DFT results

According to rev-vdW-DF2, MoCl<sub>5</sub> on the bare aluminum (111) surface (coverage 0.91 per nm², intact) has a shortest bond length between an Mo atom of the adsorbate and an Al atom of the surface of 2.73 Å.